Compound  Space group  Case  Method  Remark  Result
tetragonal SrTiO3  I4/mcm  Ag on Ti's site, charge 0, spin 1/2, about C1 symmetry, nucleus: O with 1 Ag at 1.97 Å, 1 Ti at 2.02 Å and 3 Sr at 2.59 to 2.83 Å, 1.97 Å from the atom with the most spin  HSE06 hybrid DFT  this charge is never the stable one; some of the distortion may be the host's own  ¹⁷O HFC principal value A<sub>ii</sub> (lowest in magnitude) -6.62 MHz; ¹⁷O principal hyperfine coupling constant (middle by magnitude) -6.67 MHz; ¹⁷O A-tensor eigenvalue of largest magnitude -28.2 MHz; A<sub>iso</sub>^core(¹⁷O) 5.50 MHz
β-Si<sub>3</sub>N<sub>4</sub>(0001) with 6.0 × 10¹⁴ NH<sub>2</sub>/cm² and 6.0 × 10¹⁴ NH/cm²  -  etch step (*N)2(*NH)SiH + HF(g) → (*N)2SiHF···*NH2 (HF adding across the Si-N back bond (to *NH)), A<sub>cell</sub> = 1.50 nm²  HSE06-D3(BJ)//r2SCAN+rVV10 with a ωB97M-V cluster correction  r2SCAN+rVV10 missed its lab check on barriers; a higher saddle may lie on the way  reaction barrier measured from the adsorbed initial state 1.22 eV
a free-standing (110) film of 8 cation layers cut from tetragonal (P42/nmc) HfO2  -  indexed on a 3.6 × 3.6 × 5.2 Å cell, in-plane lattice relaxed, with areas as cut, bare  r2SCAN+rVV10  the same calculation in HSE06 missed its lab check; the k-mesh can miss a band edge  ionisation potential from the bulk valence band maximum at the higher-vacuum-level face 8.41 eV; bulk-referenced IP of the surface with the lower vacuum energy 8.32 eV
monoclinic ZrO<sub>2</sub>  P2<sub>1</sub>/c, #14  nitrogen atom occupying an oxygen lattice site, O site with 4 Zr ligands, mean bond length 2.21 Å, net spin moment 1 μB when the charge is 0 and 0 μB when it is -1, metastable geometry at charge 0  HISS  one charge is never the lowest (negative U); this method missed its lab check  (0/−) charge transition level above the VBM 2.07 eV; (0/−) charge transition level below the CBM 4.06 eV
clean (110)-oriented RuAl surface  -  C atom (bonded to H, 2 C and Mg; one of 2 alike) of intact adsorbed MgCp2, adsorbed at a surface density of 1.00 × 10¹⁴ per cm²  PBEsol ΔSCF on r2SCAN+rVV10 geometries  its lab check passed, but had no case like this; partly dissociated, with a bond stretched by over 18%; at best metastable, as a reacted form is lower  C 1s binding energy (referenced to the Fermi level, calibrated to one measured line) 284.25 eV
N<sub>2</sub>H<sub>4</sub> adsorbed on Mo(110) with a precoverage of 1.8 CH<sub>2</sub>CHCHCH<sub>2</sub> nm⁻²  -  slab cell with a surface area of 1.12 nm²  rev-vdW-DF2  the layer has a lower arrangement that the search missed  shortest N-Mo distance (adsorbate N, surface Mo) 2.30 Å; largest N-H bond length inside the adsorbate 1.04 Å; r(N–N) within the adsorbate 1.46 Å
amorphous InZnO_x (In/Zn = 1/3)  -  H atom (neighbours Zn at 1.70 Å (which has 3 O), Zn at 1.84 Å (3 O); nearest O at 2.62 and 2.92 Å) at an O vacancy holding one H (charge +1; as H on metal; the missing O was bonded to 2 In and 2 Zn; nearest metals Zn at 1.9 Å, Zn at 2.2 Å, In at 2.4 Å, In at 2.4 Å and Zn at 3.1 Å)  HSE06 on r2SCAN geometries  such values missed their lab check, which had only other elements; a learned potential made the glass  electric quadrupole coupling constant C_Q of the ²H nucleus 0.043 MHz; quadrupolar asymmetry parameter η<sub>Q</sub> 0.50
bare Ni(111) substrate  -  ordered monolayer of the carboxylic acid C7HF5O2 (R-COOH → RCOO* + ½ H2, R = pentafluorophenyl), packing density 2.75 molecules/nm², 1 per supercell  BEEF-vdW on rev-vdW-DF2 geometries  not checked against measurements; uncertain by about 0.2 μB  change in the ferromagnetic slab's spin magnetic moment on monolayer formation 0.1 μB per molecule
diamond cubic Si  Fd-3m, #227  carbon–fluorine complex (C<sub>Si</sub>–F<sub>i</sub>), overall spin moment 1 μB when the defect charge is 0, 0 μB when it is -1, metastable arrangement when it is -1  HSE06 hybrid DFT  one charge is never the lowest (negative U); one charge would lose its carrier to a band; such energies were too low in their lab check  vertical optical ionization energy, electron to the conduction band, initial charge state -1 0.16 eV; vertical emission energy for recombination of a valence band hole with the defect in charge state -1 0.99 eV
InF<sub>3</sub>(01-12) surface  -  ligand transfer F* + SiHCl(CH3)2 → Cl* + SiHF(CH3)2, which hands Cl to a top In atom (originally bonded to 6 F), 1.17 nm² slab cell  RPBE//r2SCAN+rVV10  not checked against measurements  energy of the deepest minimum found relative to the separated reactants -0.26 eV; ΔE<sub>r</sub> from the lowest-energy bound state found to the separated products -0.28 eV
nitrogen on the oxygen site near the interface of a-HfO<sub>2</sub> on a-In<sub>3</sub>GaZn<sub>2</sub>O<sub>8</sub>  -  site in the amorphous In<sub>3</sub>GaZn<sub>2</sub>O<sub>8</sub> film, 0.5 Å off interface 1, bonds to 1 gallium, 1 hafnium and 1 zinc  HISS  one site in one model; the glass itself may hold the carrier; includes a wider rearrangement of the stack; the same calculation in HSE06 missed its lab check  Fermi level above the amorphous In<sub>3</sub>GaZn<sub>2</sub>O<sub>8</sub> VBM at which charge states 0 and -1 have equal formation energy 2.61 eV
O diffusion along the coincidence interface of Cu(111) with Ta-terminated trigonal Ta2N(0001)  -  13:9 surface unit cells, twist angle 13.9°, in-plane strain in Ta<sub>2</sub>N of -1.2% and -1.2%  RPBE  the same calculation in r2SCAN missed its lab check; an idealized interface  diffusion activation energy along [-101], including any defect formation 1.37 eV; diffusion activation energy along [1-21], including any defect formation 1.37 eV; minimum activation energy over directions, referenced to bulk diffusion 0.91 eV; minimum Q<sub>gb</sub> plus segregation energy, relative to lattice diffusion -1.67 eV
Ru  P6<sub>3</sub>/mmc, #194  freestanding 2.99-nm-thick (0001)-oriented thin film, slab of 14 atomic layers, ordered F adlayer (7.9 atoms/nm²) on the top surface, 300 K, transport along [11-20]  PBEsol on rescaled r2SCAN geometries  not checked against measurements  ballistic conductance per unit width at E − E<sub>F</sub> = -0.2 eV 49.5 G₀/nm; ballistic conductance per unit width at E − E<sub>F</sub> = -0.1 eV 49.9 G₀/nm; ballistic conductance per unit width at E − E<sub>F</sub> = +0.1 eV 52.2 G₀/nm; ballistic conductance per unit width at E − E<sub>F</sub> = +0.2 eV 52.2 G₀/nm
amorphous GaZnO_x (Ga/Zn = 2/1)  -  O atom (bonded to 1 Ga and 3 Zn; 3.95 Å from the defect) at interstitial H (charge +1; as a hydroxyl; nearest metals Zn at 2.4 Å, Zn at 2.5 Å, Ga at 2.6 Å, Zn at 2.7 Å and Ga at 3.0 Å)  LAK on r2SCAN geometries  such values missed their lab check; a learned potential made the glass; includes a lasting rearrangement of the glass  oxygen-17 quadrupolar coupling C_Q -2.98 MHz
initially bare rutile GeO2(110), after adsorbing 1.9 HBr per nm²  -  1.07 nm² cell  r2SCAN+rVV10  sensitive to the slab's thickness  initial mean Bader charge of surface Ge later bonded to 1 added Br 2.52 e; mean net atomic charge (Bader) after modification, surface Ge with 1 added Br neighbours 2.40 e; average initial length of the Ge–O back bonds left unbroken by the modification, for surface Ge atoms that bond to 1 added Br 1.852 Å; average length of the unbroken Ge–O back bonds after surface modification, for surface Ge atoms with 1 added Br attached 1.916 Å
amorphous HfO<sub>2</sub> film on amorphous In<sub>2</sub>O<sub>3</sub>  -  In atom (bonded to 5 O at 2.03 to 2.28 Å; 4.2 Å from the defect's centre; 3.1 Å into the amorphous In2O3 from the interface) at an O vacancy with added N (charge +5; 0.4 Å into the amorphous In2O3 from the interface) in a stack  r2SCAN ΔSCF on HSE06 geometries  atoms' shifts narrowly missed their lab check; one small model of the interface; includes a wider rearrangement of the stack; an unsure alignment; atoms move off their sites; the passivant doesn't stay bonded at the defect; a lower structure may be missing  In 3d binding energy shift relative to the average inside the defect-free amorphous In<sub>2</sub>O<sub>3</sub> 0.32 eV
otherwise uncovered (110) surface of GaAs  -  reaction C2H5* + H* → C2H6(g) (recombinative desorption) at two bonded surface atoms (Ga-C2H5 and As-H), in-plane supercell area 1.35 nm²  rev-vdW-DF2//r2SCAN+rVV10  r2SCAN+rVV10 missed its lab check on barriers; a higher saddle may lie on the way  reaction barrier 1.39 eV; reverse reaction barrier relative to the adsorbed product state 1.86 eV
MgO  Fm-3m, #225  boron–lithium complex (B<sub>Mg</sub>–Li<sub>Mg</sub>), charge 0, atom: B with 3 O at 1.40 to 1.43 Å, 2 Mg at 2.41 Å and 1 Li at 2.43 Å, part of the defect  r2SCAN meta-GGA  -  QTAIM atomic charge of B in the ground state 2.34 e
wurtzite GaN  P63mc  interstitial Ti, charge +4  r2SCAN meta-GGA  such values missed their lab check, which had only other elements  initial-state chemical shift of the Ga 2p binding energy with respect to the defect-free host, averaged over 2 atoms located 2.5 Å from the center of the defect 2.30 eV; initial-state ΔE<sub>B</sub>(Ga 2p) w.r.t. perfect crystal (avg. of 2 atoms at r = 2.6 Å from defect center, lower-valued of 2 site types at this r) 2.13 eV; initial-state chemical shift of the gallium 2p binding energy, referenced to the perfect lattice, for the atom with the higher value of 2 distinct kinds lying 2.6 Å from the centre of the defect 2.51 eV; initial-state chemical shift of the gallium 2p binding energy for one atom 2.7 Å from the centre of the defect, referenced to the perfect lattice 2.02 eV; initial-state chemical shift of the Ga 2p binding energy with respect to the defect-free host, averaged over 2 atoms located 3.7 Å from the center of the defect 1.40 eV
cubic Sc<sub>2</sub>O<sub>3</sub>  -  fluorine atom occupying an oxygen lattice site, overall spin moment 0 μB when the defect charge is +1, 1 μB when it is 0  r2SCAN meta-GGA  from an extrapolated curve; such values missed their lab check  E<sub>rel</sub> (q = 0, from the q = +1 geometry) 1.06 eV; Huang–Rhys factor on the q = 0 potential energy surface, starting from the q = +1 structure 24
Ir  Fm-3m  cleavage through a sheet of interstitial C in the (111) plane, 3.91 C per nm² or 1 per 4 primitive cells of the plane, neutral cell, cut between atomic planes 2.22 Å apart  r2SCAN meta-GGA  -  rigid-body separation energy E<sub>sep</sub> at a crack opening of 0.25 Å 0.484 J m⁻²; rigid-body separation energy E<sub>sep</sub> at a crack opening of 0.45 Å 1.178 J m⁻²; rigid-body separation energy E<sub>sep</sub> at a crack opening of 0.65 Å 1.866 J m⁻²; rigid-body separation energy E<sub>sep</sub> at a crack opening of 0.9 Å 2.564 J m⁻²; rigid-body separation energy E<sub>sep</sub> at a crack opening of 1.4 Å 3.363 J m⁻²; rigid-body separation energy E<sub>sep</sub> at a crack opening of 2.2 Å 3.821 J m⁻²
O_i defect in amorphous In-Ga-Zn oxide, cation ratio In:Ga:Zn = 3:2:1  -  at a site where it rests at charge 0 as a peroxide ion, with O bonded to Ga at 1.89 Å, Ga at 2.06 Å, and O bonded to Ga at 2.08 Å, In at 2.15 Å, In at 2.34 Å, Fermi level at the conduction band minimum, against ½O2  DD-PBE0  a learned potential made the glass; not checked against measurements, and a related check on crystals missed; a single hole may be bound too weakly; one site in one model  charged-state formation energy (q = -1) 0.08 eV
AuAl<sub>2</sub>  Fm-3m, #225  platinum atom occupying an aluminum lattice site, element-rich limits at μ<sub>i</sub> = μ<sub>i</sub>(pure element) or where a vacancy formation energy reaches zero, other compounds neglected  optB86b-vdW on r2SCAN geometries  not checked against measurements  Pt impurity formation energy in the Au-rich limit, referenced to bulk Pt -0.19 eV; Pt impurity formation energy in the Al-rich limit, referenced to bulk Pt 0.47 eV
HfZrO<sub>4</sub>  Pc, #7  gallium–vacancy complex (Ga<sub>Hf</sub>–V<sub>O</sub>), polar orthorhombic phase, Hf and Zr in alternate (001) planes, charge +2, spin 1/2, on the O site with 2 Hf and 1 Zr at a mean 2.11 Å, about C1 symmetry, nucleus: O with 2 Hf at 2.01 to 2.21 Å and 1 Zr at 2.15 Å, 2.7 Å from the atom with the most spin  r2SCAN on HSE06 geometries  in a test radical the isotropic part was over 25% off the all-electron value  ¹⁷O Fermi contact term -8.23 MHz; A<sub>dip</sub>(¹⁷O) (A∥ = A<sub>iso</sub> + 2A_dip) -8.85 MHz